According to r2SCAN, Fe22ZnC6 (Fm-3m) has a shortest Fe–C bond length of 2.05 Å, a minimum Fe–Fe interatomic distance of 2.39 Å and a shortest Fe–Zn bond length of 2.53 Å.
According to r2SCAN, Y3ScAu2 (Pmc21) has a shortest Sc–Au bond length of 2.82 Å and a shortest Y–Au bond length of 2.85 Å.
At the r2SCAN level, YMgNi2Ga2 (P-3m1) shows a shortest Ni–Ga bond length of 2.41 Å, a shortest Mg–Ni bond length of 2.68 Å and a shortest Y–Ga bond length of 3.08 Å.
According to r2SCAN+rVV10, La2YInN (P4/mmm) has a shortest Y–N bond length of 2.42 Å, a shortest La–N bond length of 2.56 Å and a shortest La–In bond length of 3.52 Å.
At the r2SCAN level, Zr2Ni2Cu2InAl (P-4m2) shows a shortest Ni–Al bond length of 2.64 Å, a shortest Zr–Cu bond length of 2.64 Å, a shortest Zr–Ni bond length of 2.64 Å and a shortest Cu–In bond length of 2.76 Å.
At the r2SCAN+rVV10 level, silicon diarsenide (SiAs2) (Pnma) shows a shortest Si–As bond length of 2.38 Å.
At the r2SCAN level, Sc4RuAg3 (P4/mmm) shows a shortest Sc–Ru bond length of 2.78 Å and a shortest Sc–Ag bond length of 2.94 Å.
At the r2SCAN level, Hf3Ti2Al (Cmmm) shows a shortest Hf–Al bond length of 2.95 Å and a shortest Hf–Ti bond length of 2.95 Å.
At the r2SCAN level, SrFe2AsP (I4mm) shows a shortest Fe–P bond length of 2.31 Å, a shortest Fe–As bond length of 2.42 Å and a shortest Sr–P bond length of 3.27 Å.
At the r2SCAN level, PbTiS3 (Pnma) shows a shortest Ti–S bond length of 2.39 Å and a shortest Pb–S bond length of 2.73 Å.
At the r2SCAN+U+rVV10 level, ZnCo(TeO3)Br2 (Pccn) shows a shortest Te–O bond length of 1.88 Å, a shortest Zn–O bond length of 1.94 Å, a shortest Co–O bond length of 2.01 Å and a shortest Zn–Br bond length of 2.38 Å.
At the r2SCAN level, ZnAtO3(OH) (Cc) shows a shortest O–H bond length of 0.97 Å, a shortest At–O bond length of 1.91 Å and a shortest Zn–O bond length of 1.92 Å.
At the r2SCAN+rVV10 level, CeBr2Cl (Cmcm) shows a shortest Ce–Cl bond length of 2.78 Å and a shortest Ce–Br bond length of 3.05 Å.
At the r2SCAN level, V10Ga6C (P-31m) shows a shortest V–C bond length of 2.07 Å, a minimum V–V interatomic distance of 2.44 Å and a shortest V–Ga bond length of 2.53 Å.
At the r2SCAN level, Ca2Cu3Ge2 (C2/m) shows a minimum Cu–Cu interatomic distance of 2.45 Å, a shortest Cu–Ge bond length of 2.51 Å and a shortest Ca–Cu bond length of 2.91 Å.
According to r2SCAN+U, Rb2MnF6 (Fm-3m) has a shortest Mn–F bond length of 1.81 Å and a shortest Rb–F bond length of 3.01 Å.
At the r2SCAN level, LaPtBN (P4/nmm) shows a shortest B–N bond length of 1.44 Å, a shortest Pt–B bond length of 2.31 Å and a shortest La–N bond length of 2.52 Å.
At the r2SCAN+rVV10 level, Ba3SnN (P63/mmc) shows a shortest Ba–N bond length of 2.68 Å and a shortest Ba–Sn bond length of 3.82 Å.
According to r2SCAN, CaAgSi2 (Pnma) has a minimum Si–Si interatomic distance of 2.33 Å, a shortest Ag–Si bond length of 2.57 Å and a shortest Ca–Si bond length of 3.08 Å.
At the r2SCAN+U level, KLiNpBr5 (C2/c) shows a shortest Li–Br bond length of 2.52 Å, a shortest Np–Br bond length of 2.90 Å and a shortest K–Br bond length of 3.28 Å.
At the r2SCAN level, YPt2Al (P63/mmc) shows a shortest Pt–Al bond length of 2.60 Å and a shortest Y–Pt bond length of 2.94 Å.
According to r2SCAN+rVV10, Tl2ReI2Br4 (C2/m) has a shortest Re–Br bond length of 2.51 Å, a shortest Re–I bond length of 2.73 Å and a shortest Tl–Br bond length of 3.45 Å.
According to r2SCAN, TiZnSn (Amm2) has a shortest Zn–Sn bond length of 2.73 Å, a shortest Ti–Sn bond length of 2.76 Å and a shortest Ti–Zn bond length of 2.83 Å.
At the r2SCAN level, BaAgCd2F8 (P-1) shows a shortest Ag–F bond length of 2.05 Å, a shortest Cd–F bond length of 2.23 Å and a shortest Ba–F bond length of 2.54 Å.